DFT results

HSE gives Cs₃Rb₅Se₄ [#6] a calculated band gap of 2.55 eV. r²SCAN+D3(BJ)-ATM predicts that RbScS₂O₈ [#164] has a lowest zone-centre optic mode frequency (negative when imaginary) of -89.22 cm^-1, a mean clamped-ion dielectric constant of 2.517, a n_∞ (orientational average) of 1.587 and a birefringence Δn (n_e − n_o) of -0.042. Measurements on RbScS2O8 (phase not stated) find a refractive index of 1.55 (single crystal, at 589 nm, greatest principal value). r²SCAN+D3(BJ)-ATM gives Si₂S₃O [#5] a mean clamped-ion dielectric constant of 4.176 and a n_∞ (orientational average) of 2.043. r²SCAN+rVV10 gives OsGaOCl4 [C2/m] a lowest zone-centre optic mode frequency (negative when imaginary) of -64.57 cm^-1.